Simulation summary

HSE06 hybrid DFT predicts that a (100)-oriented tetragonal WLiRbO4 surface (I-4, #82) (11.5 Å thick film) has a theoretical minimum direct band gap of 6.054 eV.

HISS predicts that a (11-20)-oriented trigonal YSr2S3 surface (P-3m1, #164) (8.1 Å thick film) (remark: doubtful: it includes the strain energy of another functional's geometry) has a surface energy σ of 0.99 J/m².

r2SCAN+D3(BJ)-ATM predicts that V substituting for Ga in Ga2Te5 (I4/m) (1 in 8) (remark: doubtful: it includes the strain energy of another functional's geometry) has an energy of substitution of 0.54 eV.

TM gives a (100)-oriented monoclinic ZrCs2Cl4Br2 surface (C2/m, #12) (12.8 Å thick film) an electron affinity (EA) of 2.77 eV.

r2SCAN+rVV10 predicts that a sheet of HfPt2S3Se3 (remark: doubtful) has an IP of 5.82 eV.

TPSSh gives the point defect Sb(Bi) in rhombohedral Bi2Sr3 (R-3c, #167) (on 1 of 12 sublattice sites) a theoretical maximum bandgap in the neighbourhood of the Fermi energy of 1.080 eV and a theoretical electronic gap between occupied and empty levels of 1.080 eV.

r2SCAN meta-GGA gives trigonal InPdSr (P31m, #157) a density of states N(E) averaged over approximately EF ± 0.4 eV of 0.528 states/eV per atom.

r2SCAN meta-GGA gives the point defect Sb(Te) (site 2 of 3) in a sheet of TaHf2S3Te3 (on 1 of 9 sublattice sites) a lattice constant a of 3.694 Å, a unit-cell parameter b of 19.26 Å, a thickness excluding van der Waals radii of 3.858 Å, an average distance from the impurity site to the 3 nearest atoms of 2.838 Å and a relative change in area per atom of -0.068 %.

PET-OMat-S (machine-learned potential) gives a neutral Ca vacancy (next to 2 Ag, 6 Ca and 6 Pd) in Ca6Pd5Ag (Cmmm) (36-atom cell, from the pure elements) an E_form of 1.63 eV.

vdW-DF-cx gives the point defect Ni(Al) in tetragonal Al2ZnTe4 (P-42m, #111) (on 1 of 8 sublattice sites) (remark: doubtful: the moment doesn't fit the electron count, so bands are partly filled on this k-mesh) a total spin moment ms of the cell of 2.235 μB and a largest local magnetic moment (spin contribution) of 0.954 μB.

r2SCAN meta-GGA gives Pb substituting for Ga (site 1 of 2) in InGa2Al2Sb5 (Cm) (1 in 6) a lattice constant a of 14.68 Å, a unit-cell parameter b of 4.482 Å, a lattice parameter c of 10.87 Å, an average distance from the impurity site to the 4 nearest atoms of 2.941 Å and an atomic volume change ΔΩ/Ω0 of 2.935 %.

r2SCAN meta-GGA predicts that a (11-20) surface slab of Al2LaGe2 (thickness t ≈ 8 Å) has a density of states N(E) averaged over approximately EF ± 0.2 eV of 0.511 states/eV per atom.

r2SCAN+rVV10 gives a (10-10)-oriented hexagonal Co3RuNb2 surface (P63/mmc, #194) (12.4 Å thick film) (remark: doubtful: it includes the strain energy of another functional's geometry) a surface energy σ of 2.92 J/m².

r2SCAN+SOC gives the point defect Ir(Pt) (4-fold site) in monoclinic NiPt2Pd3Ge3 (Pm, #6) (on 1 of 8 sublattice sites) a density of states N(E) averaged over approximately EF ± 0.4 eV of 0.296 states/eV per atom.

PET-MAD-S 1.6 (machine-learned potential) gives the point defect V(S)^0 (4-fold site) in triclinic CuSbS2 (P-1, #2) (32 atoms per supercell, pure elements as reference) an E_form of 1.35 eV.

PET-OMat-S (machine-learned potential) gives a (100)-oriented orthorhombic PtLa surface (Cmcm, #63) (5.9 Å thick film) a surface energy σ of 0.97 J/m².